Calculated properties

Q: What does r2SCAN, against HSE06's band edges give for interstitial aluminum in orthorhombic Sr2Ga2O5 (space group Pbca, #61)?
A: The defect's deepest level, from the nearer band edge is 1.75 eV.

Task: estimate the DFT-HSE06 result for monoclinic mercury(II) molybdate (space group C2/c, #15).
Answer: energy of formation -1.41 eV/atom

Q: What does r2SCAN+rVV10 give for Sr9In4H (space group I4/m)?
A: The bulk modulus is 25 GPa.

Task: estimate the r2SCAN+rVV10 result for the (101) facet of orthorhombic rubidium cadmium chloride (space group Pnma, #62).
Answer: ionization energy 6.84 eV

Task: estimate the r2SCAN+U+rVV10 result for monoclinic chromium(II) phosphate (space group P2_1/c, #14).
Answer: energy of formation -2.27 eV/atom

Q: What does r2SCAN+rVV10 give for orthorhombic ordered Mg0.25Zn0.75Te (space group Pmn2_1, #31)?
A: The volume is 29.4 Å³/atom.

Q: What does r2SCAN+rVV10, against HSE06's band edges give for molybdenum at the silver position in tetragonal Ag2HgSiTe4 (space group I-42m, #121)?
A: The defect's deepest level, from the nearer band edge is 0.24 eV, the peak of the defect's emission is 0.29 eV and the defect's classical barrier to capture is 0.14 eV.

Q: What does DFT-HSE06 give for monoclinic Sc6GeTe5 (space group C2/m, #12)?
A: The computed band gap is 0.00 eV.

Task: estimate the r2SCAN+rVV10 result for rhombohedral CdIn4Bi4S (space group R3m, #160).
Answer: net moment 0.00 μB/atom

Q: What does r2SCAN+rVV10 give for cubic In8BiAs7 (space group F-43m, #216)?
A: The shear modulus is 26 GPa and the Young's modulus is 68 GPa.

Q: What does DFT-r2SCAN give for tetragonal Sc2NiAg (space group P4/mmm, #123)?
A: The volume is 17.7 Å³/atom.

Task: estimate the the study of adsorption in HSE06 (starting from r2SCAN's structures) result for the (001) facet of tetragonal ordered Zr0.5Ti1.5As (space group I4mm, #107).
Answer: adsorption energy of H by HSE06 -0.686 eV

Task: estimate the DFT-r2SCAN result for hexagonal BaZn3ScGaO7 (space group P6_3mc, #186).
Answer: volume 12.9 Å³/atom

Task: estimate the DFT-r2SCAN result for orthorhombic Cs2HfO3 (space group Cmcm, #63).
Answer: energy of formation -2.71 eV/atom

Task: estimate the DFT-r2SCAN result for a dilute As solute in monoclinic Nb2V2C3 (space group C2/m, #12).
Answer: heat of solution of As 2.46 eV, heat of solution of As at saturation 3.68 eV and change of volume by one atom of As 10.1 Å³

Q: What does DFT-PBEsol give for hexagonal BaZnBe2O4 (space group P-62c, #190)?
A: The bulk modulus is 128 GPa.

Task: estimate the DFT-r2SCAN result for the (130) surface of Ta4N5 (space group I4/m).
Answer: surface energy 1.57 J/m2

Task: estimate the DFT-r2SCAN result for monoclinic Al4SiO8 (space group C2/m, #12).
Answer: bulk modulus 204 GPa
In the lab, Al4SiO8 (mullite, Pbam) shows a bulk modulus of 166.5 GPa (single crystal, 298 K, derived from single-crystal elastic constants, resonant ultrasound spectroscopy).

Q: What does DFT-r2SCAN give for the (2-10) facet of triclinic Sr3PbI8 (space group P-1, #2)?
A: The surface energy is 0.17 J/m2.

Q: What does DFT-HSE06 give for monoclinic Ca8CoMn8Si7O32 (space group Cm, #8)?
A: The computed band gap is 2.20 eV.

Q: What does r2SCAN+rVV10 give for the (010) facet of triclinic Cu2HgSnTe2S2 (space group P1, #1)?
A: The surface energy is 0.44 J/m2.

Q: What does DFT-r2SCAN give for the (0001) facet of rhombohedral Ca3Pd7B2 (space group R-3m, #166)?
A: The work function is 2.66 eV.

Task: estimate the r2SCAN+rVV10 result for the (01-12) facet of rhombohedral chromium(III) fluoride (space group R-3c, #167) (remark: about 0.9 eV more on a face of like energy).
Answer: semilocal electron affinity 5.76 eV and semilocal ionisation energy 8.81 eV

Task: estimate the DFT-PBEsol result for orthorhombic NbPSe (space group Immm, #71).
Answer: energy of formation -0.82 eV/atom

Task: estimate the DD-r2SCANH with spin-orbit coupling result for monoclinic Sr3Al2P4 (space group C2/c, #15).
Answer: excess of the least direct gap over the band gap by DD-r2SCANH 0.00 eV

Q: What does r2SCAN+rVV10 give for tetragonal Cd4BeTe5 (space group I-4, #82)?
A: The volume is 31.7 Å³/atom.

Q: What does r2SCAN+U give for tetragonal K2CoV2O7 (space group P-42_1m, #113)?
A: The energy of formation is -2.26 eV/atom.

Task: estimate the r2SCAN+rVV10 result for orthorhombic Cs2Te3 (space group Immm, #71).
Answer: energy of formation -0.92 eV/atom

Task: estimate the DFT-HSE06 result for monoclinic Ti2SnO6 (space group C2/m, #12).
Answer: volume 11.4 Å³/atom

Task: estimate the r2SCAN+rVV10 result for the (100) surface of CdZn4Te4Se (space group Imm2).
Answer: surface energy 0.44 J/m2

Q: What does DFT-HSE06 give for ScAsO3 (space group Pnma)?
A: The computed least direct gap is 3.74 eV.

Task: estimate the DFT-r2SCAN result for the (10-13) surface of ZrBi (space group P63/mmc) (remark: perhaps lowered by a distortion).
Answer: surface energy 0.82 J/m2